First-principles data

low-density a-InGaZnO<sub>4</sub> model with ρ = 5.24 g·cm⁻³, O atom (bonded to 2 In and 1 Ga at 1.84 to 2.14 Å), defect-free, quenched sample 1 by LAK on r2SCAN geometries (remark: such values missed their lab check; a learned potential made the glass; the sign means little, as η is near 1) → ¹⁷O quadrupole coupling constant (C_Q) 4.09 MHz
polar orthorhombic (Pca21) ZrO2 with Ba on 3.12% of the cation sites and compensating vacancies on 1.56% of the O sites, (111) film at 0% biaxial strain, one quasi-random Zr31BaO63 cell, uniform polarization reversal with the polar and spacer layers swapping roles by r2SCAN+rVV10 (remark: not checked against measurements) → activation barrier for ferroelectric switching 54.4 meV per formula unit, energy of the switched state referenced to the as-built state, dopants staying on the same sites 30.3 meV per formula unit, P<sub>sp</sub> (half the switching charge along c) 48.8 μC/cm2, P<sub>s</sub> along the film normal 28.4 μC/cm2
gaseous TaEtCl⁻, triplet, anion of: chloro(ethyl)tantalum by PBE0-D3(BJ)//ωB97X-D3(BJ) (remark: the singlet is spin-contaminated, so the true gap is probably about twice this; a ground state's spin is unsure) → E<sub>el</sub>(S = 0) − E<sub>el</sub>(S = 1) 0.09 eV
rhodium aluminide (RhAl) [Pm-3m, no. 221], substitutional Mg on the Al sublattice at an anti-phase boundary on (110), with a shift of 1/2[1-11], after sliding sideways from the ideal structure by DFT-r2SCAN (remark: not checked against measurements) → E<sub>seg</sub> at the site nearest the fault plane, negative for binding 0.448 eV, segregation energy at the lowest-energy site near the fault (negative = bound) 0.201 eV
InGaZnO4 (R3m) with S on 6.25% of the O sites (3.1×10²¹ cm⁻³), crystal with Ga and Zn in separate layers, periodic array of neutral dopants, site beside 1 Ga and 3 Zn, at the undoped r2SCAN lattice, site symmetry 3m, no spin-orbit coupling by DFT-r2SCAN (remark: not checked against measurements; another form is close in energy, and other methods may prefer it) → mean energy of the S p level in the valence band (above the valence band edge) -0.26 eV, bottom of the S p level in the valence band (above the valence band edge) -0.58 eV, top of the S p level in the valence band (above the valence band edge) 0.01 eV, filling of the S p level in the valence band 100 %, share on S of the S p level in the valence band 28 %
amorphous In-Ga-Zn-O (In:Ga:Zn = 1:3:6), O atom (bonded to 1 Ga and 3 Zn at 1.97 to 2.05 Å), defect-free, quenched sample 4 by DFT-r2SCAN (remark: such values missed their lab check; a learned potential made the glass) → ¹⁷O quadrupole coupling constant (C_Q) 1.48 MHz, asymmetry parameter η of the electric field gradient tensor 0.19
anti-aligned bilayer HfSe<sub>2</sub> under interlayer sliding (initial stacking AbC AcB, final stacking AbC BaC), at +4% biaxial strain, sites lettered from the bottom, anions in capitals by optB86b-vdW (remark: not checked against measurements) → unit-cell parameter frozen at the single-layer value for the imposed strain 3.878 Å, change in electrostatic potential difference across the slab (vacuum above minus vacuum below) -90.7 mV, out-of-plane 2D switchable polarisation (magnitude of ΔP<sub>z</sub>/2) 0.401 pC/m, C11 component of the monolayer's 2D stiffness tensor 56.9 N/m, C12 component of the monolayer's 2D stiffness tensor 6.0 N/m
acetic acid adsorbed on bare monoclinic ZrO2(-111), coverage 0.75 per nm², intact by ωB97M-V//r2SCAN+rVV10 (remark: at best metastable, as a reacted form is lower in r2SCAN+rVV10) → binding energy to the surface (negative if bound) -1.69 eV
acetone adsorbed on Mo(110), with half a layer of O in threefold hollows (2×1), coverage 0.89 per nm², intact by r2SCAN+rVV10 (remark: not checked against measurements) → binding energy to the surface (negative if bound) -1.33 eV
gas-phase reaction PdCp(allyl) + H2 → PdCpH + propene by r2SCAN-D4//PBE0-D3(BJ) (remark: not checked against measurements) → reaction enthalpy at 298 K 133.7 kJ mol⁻¹
tetragonal HfO<sub>2</sub>:Ba,Nb (P42/nmc, 3.12% Ba and 6.25% Nb relative to all cations), stress-free, one quasi-random Hf29Nb2BaO64 cell by DFT (LDA) (remark: not checked against measurements; the tetragonal cell is distorted, and is tetragonal only on average) → shortest axis of the pseudocubic unit cell 5.048 Å, intermediate axis length of the pseudocubic unit cell 5.050 Å, longest pseudocubic lattice parameter 5.106 Å
aqueous conversion of [CrO2Cl2(H2O)2] (distorted octahedral, singlet) to [CrO2Cl2] (tetrahedral, singlet), balanced by liquid water by LC-ωPBE-D3(BJ)/SMD//B3LYP-D4 with no outer waters (remark: not checked against measurements) → standard Gibbs energy change (ΔG°, 25 °C) -21.3 kJ mol⁻¹